1. AbbA BaC-stacked antiparallel heterobilayer of ZrSe2 on GaSe, sites lettered from the bottom, anions in capitals, strained to a common lattice: r2SCAN+rVV10 (remark: not checked against measurements) valence band maximum relative to the vacuum above (at 0.18 of the way from Γ to K) -5.939 eV, share of the valence band maximum on layer 1 from the bottom 84 %, share of the valence band maximum on layer 2 from the bottom 16 %, conduction band minimum relative to the vacuum above (at M) -5.191 eV, share of the conduction band minimum on layer 1 from the bottom 1 %, share of the conduction band minimum on layer 2 from the bottom 99 %
2. amorphous SiO2 bearing 4.1 OH groups per square nanometer, C atom (in CH3; bonded to 3 H, and to Si of the surface) of reacted AlMe2(OiPr) (split into C4H10AlO (on O) and CH3 (on Si)), coverage 0.69 per nm²: r2SCAN on r2SCAN+rVV10 geometries (remark: one small patch, and a learned potential made the glass; the surface is metastable, as it has a lower form; other products may be lower) Bader charge of C (ground state) -0.76 e, Bader charge of C (with the core hole, counting its charge) -1.47 e, adsorbate's gain of Bader electrons with the core hole (which overstates the charge transfer) 0.22
3. monoclinic HfO2 [P21/c, #14], hafnium-site rhenium, in its lowest form at each charge: DFT (r2SCAN) (remark: the supercell may bias an open shell's anisotropy; not checked against measurements) slope of the formation energy with tensile biaxial strain in the (001) plane (charge 0) 64 meV/%, slope of the formation energy with tensile strain under uniaxial stress along [100] (charge 0) -10 meV/%
4. gaseous SiBr, name: bromosilylidyne radical: ωB97M-V without VV10//ωB97X-D3(BJ) (remark: not checked against measurements) mean static electronic polarizability 8.49 Å³